DFT results

r2SCAN ΔSCF gives a metal with a share of the trapped electrons at interstitial H (charge -1; with two electrons trapped on metals) in amorphous InGaZnO4 cooled from the melt at 3 K/ps (remark: not checked against measurements; a learned potential made the glass; without the cell's charged background, about 0.2 eV higher per unit of positive charge; some sites may ionize in a larger cell; some sites aren't minima in HSE06; most sites include a lasting rearrangement of the glass; most sites are probably less stable than at charge +1) a mean In 3d core-level binding-energy shift over 28 In sites (relative to the In mean in the defect-free film) of -0.47 eV, a lower end of the range of In 3d binding-energy shifts ΔEb at 28 In sites (zero at the In mean of the film without defects) of -1.22 eV, a ΔBE(In 3d) relative to the In mean in the defect-free film (max of 28 In sites) of -0.05 eV, an In 3d core-level shift (CLS) averaged over the 6 sites with 3 O as bonded neighbours and referenced to the mean In binding energy in the defect-free film of -0.50 eV, an In 3d core-level shift (CLS) averaged over the 16 sites with 4 O as bonded neighbours and referenced to the mean In binding energy in the defect-free film of -0.42 eV and an In 3d core-level shift (CLS) averaged over the 6 sites with 5 O as bonded neighbours and referenced to the mean In binding energy in the defect-free film of -0.57 eV.